## MnRuSi (Pnma)
DFT-r2SCAN results
stiffness coefficient c44: 93.9 GPa
stiffness coefficient c55: 73.6 GPa
stiffness coefficient c66: 85.5 GPa

## LaMg2Al9 (R-3m)
DFT-r2SCAN results
stiffness coefficient c11: 109 GPa
stiffness coefficient c12: 55.5 GPa
stiffness coefficient c13: 47.3 GPa
stiffness coefficient c33: 132 GPa
stiffness coefficient c44: 34.6 GPa
stiffness coefficient c14: -1.2 GPa

## Ti2TaC3 (Pnma)
DFT-r2SCAN results
stiffness coefficient c11: 579 GPa
stiffness coefficient c12: 130 GPa
stiffness coefficient c13: 160 GPa
stiffness coefficient c22: 618 GPa
stiffness coefficient c23: 131 GPa
stiffness coefficient c33: 577 GPa

## La2Rh3Ga (R-3m)
DFT-r2SCAN results
stiffness coefficient c11: 186 GPa
stiffness coefficient c12: 59.1 GPa
stiffness coefficient c13: 96.0 GPa
stiffness coefficient c33: 233 GPa
stiffness coefficient c44: 23.9 GPa
stiffness coefficient c14: 5.4 GPa

## ordered AgIn0.5Al0.5 (Pmm2)
DFT-r2SCAN results
stiffness coefficient c44: 43.7 GPa
stiffness coefficient c55: 33.0 GPa
stiffness coefficient c66: 31.0 GPa

## La2CuAu4Al3 (P-4m2)
DFT-r2SCAN results
stiffness coefficient c11: 151 GPa
stiffness coefficient c12: 59.3 GPa
stiffness coefficient c13: 90.7 GPa
stiffness coefficient c33: 137 GPa
stiffness coefficient c44: 30.7 GPa
stiffness coefficient c66: 13.1 GPa

## Sc4Co2In5 (P2/m)
DFT-r2SCAN results
stiffness coefficient c46: 1.9 GPa

## Mg4In5Bi (Pmmm)
DFT-r2SCAN results
remark: elastically unstable
stiffness coefficient c44: 10.7 GPa
stiffness coefficient c55: -4.8 GPa
stiffness coefficient c66: 8.6 GPa

## Y5PtSb2 (Pnma)
r²SCAN+rVV10 results
stiffness coefficient c11: 102 GPa
stiffness coefficient c12: 54.3 GPa
stiffness coefficient c13: 34.3 GPa
stiffness coefficient c22: 123 GPa
stiffness coefficient c23: 56.5 GPa
stiffness coefficient c33: 116 GPa

## ZrSnSe2S2 (Pmn2_1)
r²SCAN+rVV10 results
stiffness coefficient c44: 7.4 GPa
stiffness coefficient c55: 8.4 GPa
stiffness coefficient c66: 33.4 GPa

## ZrCoAl (Pnma)
DFT-r2SCAN results
stiffness coefficient c44: 87.5 GPa
stiffness coefficient c55: 10.1 GPa
stiffness coefficient c66: 64.5 GPa

## KAlF4 (P21/m)
DFT-r2SCAN results
stiffness coefficient c44: 41.2 GPa
stiffness coefficient c55: 12.4 GPa
stiffness coefficient c66: 42.4 GPa
stiffness coefficient c15: 4.9 GPa
stiffness coefficient c25: 9.6 GPa
stiffness coefficient c35: -16.7 GPa